Calculated properties

With CCSD(T)//ωB97X-D3(BJ), we obtain for the gas-phase ion-pair formation e⁻ + MoSF4 → MoF4⁺ + S⁻ + e⁻ (remark: not checked against measurements; some of this molecule's thresholds have a large triples correction) a thermochemical onset at 0 K of 11.37 eV.
Calculations on the gas-phase ion-pair formation e⁻ + GeH3(iPr) → GeH2(iPr)⁺ + H⁻ + e⁻ with B2GP-PLYP-D3(BJ)//ωB97X-D3(BJ) (remark: not checked against measurements) yield a thermochemical onset at 0 K of 10.06 eV.